Computed values

Within transition-state theory on r2SCAN+rVV10, the reaction Al-N + NH3 → Al-NH2 + H-N of one molecule with one Al-N bond in amorphous Al<sub>3</sub>O<sub>3</sub>N network (at one 1.88 Å bond picked for a low transition state and for a low product, with the attacked Al bonded to 4 O and 1 N, and the leaving N to 4 Al at angles of 89°, 109° and 110° to the bond) (remark: not checked against measurements; a learned potential made the glass; other bonds change too; the search is unsure in glasses with a metal; the attacked bond doesn't fully break; no tunnelling or back reaction) is found to have a log10 of the reaction rate per bond in s⁻¹ at 400 °C, in equilibrium with the gas at 1 bar of -5.1 and a log10 of the reaction rate per bond in s⁻¹ at 900 °C, in equilibrium with the gas at 1 bar of -1.0.

Within transition-state theory on r2SCAN+rVV10, the reaction Si-H + HCl → Si-Cl + H2 of one molecule with one Si-H bond in hydrogenated amorphous Si network (H<sub>12</sub>Si<sub>108</sub>) in which 10% of the atoms are H (one selected 1.49 Å bond with a low TS, the attacked Si bonded to H at 1.49 Å and to Si at 2.34, 2.36 and 2.37 Å, the leaving H bonded to 1 Si) (remark: not checked against measurements; a learned potential made the glass; other bonds change too; some cells of the glass have a lower form; the highest of 3 saddles; a higher saddle may lie on the way; no tunnelling or back reaction) is found to have a log10 of the reaction rate per bond in s⁻¹ at 400 °C, in equilibrium with the gas at 1 bar of 0.2 and a log10 of the reaction rate per bond in s⁻¹ at 900 °C, in equilibrium with the gas at 1 bar of 3.0.